First-principles data

When the H_i defect in zircon-type ZrSiO4 (net spin 1 μB at charge 0 and 0 μB at charge -1, in a metastable form at charge 0) is calculated with HSE06 hybrid DFT (remark: one charge is never the lowest (negative U); such values missed their lab check), the Franck–Condon shift dFC in charge state 0, from the geometry of charge state -1 is 1.94 eV and the Franck–Condon shift dFC in charge state -1, from the geometry of charge state 0 is 2.38 eV. When polar orthorhombic (Pca21) Hf0.5Zr0.5O2 with Y on 6.25% of the cation sites and H on 3.12% of the anion sites (stress-free, one quasi-random Hf15Zr15Y2O62H2 cell, single domain, axis 1 the long one and 3 along the polarization as counted from fluorite) is calculated with GGA-PBEsol (remark: not checked against measurements), the elastic stiffness C11 is 363 GPa, the elastic stiffness C22 is 375 GPa, the elastic stiffness C33 is 367 GPa, the elastic stiffness C23 is 127 GPa, the elastic stiffness C13 is 114 GPa and the elastic stiffness C12 is 145 GPa. We ran r2SCAN+rVV10 on the reaction OH* + H* → O* + H2(g) (elimination from an adsorbed fragment; the group's H leaves with the other site's H, and its O atom bonds to that site) at two neighbouring top atoms (Al-OH and Al-H) on AlN(0001) surface with spectator H adatoms away from the reaction site (H on three top atoms in four, 1.00 nm² cell) (remark: the surface rearranged as it relaxed) and found that its Bader atomic charge Q(Al) of the reacting atom in the transition-state structure is 2.50 e and its Bader atomic charge Q(O) of the reacting atom in the transition-state structure is -1.59 e. When B_Si–P_Si in zircon-type HfSiO4 (charge -1, spin 1/2, about C1 symmetry, nucleus: O with 1 P at 1.68 Å and 2 Hf at 2.11 to 2.18 Å, 1.68 Å from the atom with the most spin) is calculated with HSE06 hybrid DFT (remark: this charge is never the stable one), the principal component of A(¹⁷O) with the smallest absolute value is -121 MHz, the ¹⁷O principal hyperfine coupling constant (middle by magnitude) is -123 MHz, the largest-magnitude principal value of the ¹⁷O hyperfine tensor is -205 MHz and the core-polarization contribution to the ¹⁷O isotropic hyperfine coupling constant is 20.4 MHz. We ran harmonic transition-state theory on r2SCAN+rVV10//rev-vdW-DF2 on the reaction SiH2Cl2* → SiHCl2* + H* on Ru/Si-terminated CsCl-type RuSi(110) precovered with 7.2 Cl per nm² (0.97 nm² cell) (remark: the same calculation in rev-vdW-DF2 missed its lab check on clean surfaces' barriers; the surface itself rearranges) and found that its log10 of the unblocked reaction probability per gas-surface encounter at 300 °C (no blocking by the layer) is -2.6. We ran RPBE//rev-vdW-DF2 on the reaction ZrCp2Cl2* → ZrCpCl2* + (Cp)* on Si-terminated ZrSi2(021) (axes c < a < b) (remark: this method puts whole depositions too far uphill) and found that its ΔE of reaction with adsorbates at infinite separation is -0.73 eV. We ran r2SCAN with half a core hole on an O atom (neighbours Ga at 1.88 Å (which has 4 O), Zn at 2.00 Å (4 O), In at 2.21 Å (6 O), Zn at 2.35 Å (4 O)) in amorphous In-Ga-Zn-O (In:Ga:Zn = 1:1:4) (defect-free, quenched sample 6, 1 eV broadening, energy scale calibrated to ZnO's measured peak) (remark: not checked against measurements; a learned potential made the glass) and found that its absolute height of the 1st of 4 peaks in the oxygen K-edge absorption spectrum is 1.27 Mb, its oxygen K-edge photoabsorption cross section at peak 2 of 4 is 0.79 Mb, its σ_abs at the 3rd of 4 O K-edge peaks is 0.48 Mb and its O K-edge XAS peak cross-section (peak 4 of 4) is 0.54 Mb. When Cr on Ga's site in beta-Ga2O3 (C2/m) (octahedral Ga site, charge +1, 2 unpaired electrons) is calculated with r2SCAN meta-GGA, the on-site IFC of Cr (softest axis) is 22.3 eV/Å², the on-site force constant of Cr along the intermediate principal axis is 23.7 eV/Å² and the on-site spring constant k_max of chromium in the direction of greatest stiffness is 26.1 eV/Å².